the reaction SiCl2CH3* → CH3* + SiCl2* on W(110)
functional: RPBE//rev-vdW-DF2
remark: only an estimate, as no saddle converged; further bonds break past the saddle
forward activation barrier from the adsorbed reactant: 1.02 eV